Computed values

Compound & Symmetry & Theory & Remark & Total magnetic moment per atom [μ_B/atom] \\
\hline
In$_7$Sb$_{24}$AsS$_{48}$ & #8 & HSE06+D3 & - & 0.00 \\
SnSr$_{15}$Ge$_{16}$O$_{48}$ & #107 & r2SCANh & - & 0.00 \\
GaNaGeS$_4$ & #14 & r2SCAN+rVV10 & - & 0.00 \\
ErFe2Si2 & I4/mmm & DFT-r2SCAN & 4f moments left out & 1.00 \\